With a mean-field microkinetic model on RPBE//rev-vdW-DF2 (worse than guessing on published processes), we obtain for thermal atomic layer deposition of HfSi on the silicon-terminated HfSi(210) surface (lattice parameters b < c < a) using HfI4 followed by SiH2Cl2 (doses: 10 Pa for 2 s then 100 Pa for 10 s, with 5 s purges) (remark: this model missed its lab check; some by-products' volatility is assumed; no growth of HfSi; that may be false, as this functional puts deposition too far uphill) a net Hf growth per cycle (400 °C) of 0.00 atoms/nm² and a net Si growth per cycle (400 °C) of 0.0067 atoms/nm².